DFT results

Within DFT-PBE, ordered CsGa<sub>0.5</sub>Al<sub>0.5</sub>S<sub>2</sub> (C2) is found to have a ΔH<sub>f</sub> of -1.21 eV/atom.
rock-salt gadolinium phosphide was studied in DFT (r2SCAN), where its volume per atom equals 23.7 Å³ per atom.
Within DFT (r2SCAN), SrB<sub>6</sub>O<sub>4</sub>N<sub>4</sub> (C2) is found to have a compression modulus of 90 GPa.
Within DFT (r2SCAN), BaPdHg<sub>2</sub> (Cmcm) is found to have a ΔH<sub>f</sub> of -0.58 eV/atom.
monoclinic EuSiN2 (P21/c, no. 14) was studied in DFT-PBE, where its volume per atom equals 13.7 Å³ per atom.
BaCd(SO<sub>4</sub>)<sub>2</sub> (C2) was studied in hybrid DFT (HSE06), where its volume per atom equals 15.3 Å³ per atom.
RbAg<sub>3</sub>Se<sub>2</sub> (C2/m) was studied in DFT (r2SCAN), where its D<sub>calc</sub> equals 6.24 g cm⁻³, its energy above the convex hull of competing phases equals -15 meV/atom and its E<sub>coh</sub> per atom equals 2.92 eV/atom.
LaFeCoSi<sub>2</sub> (I-4m2) was studied in DFT (r2SCAN), where its magnetization M equals 0.00 μ_B/atom.
Within DFT (r2SCAN), Ti5VCo2 (P4/mmm) is found to have a volume per atom of 14.7 Å³ per atom.
Within DFT (r2SCAN), Hf<sub>2</sub>Re<sub>3</sub>Pt (P6<sub>3</sub>/mmc) is found to have a ΔH<sub>f</sub> of -0.55 eV/atom.
Within r²SCAN+rVV10, ZnPtO<sub>3</sub> (R-3) is found to have a ΔH<sub>f</sub> of -1.05 eV/atom.
Within r²SCAN+rVV10, SrFe2As2 (I4/mmm) is found to have a D<sub>calc</sub> of 5.91 g cm⁻³, an energy above the convex hull of competing phases of -67 meV/atom, an E<sub>coh</sub> per atom of 4.23 eV/atom and an electronic DOS g(E<sub>F</sub>) of 0.09 per eV per atom. In the lab, SrFe2As2 (I4/mmm) shows a density of 6.098 g/cm³ (ThCr2Si2 type, single crystal, 250 K, single-crystal x-ray diffraction).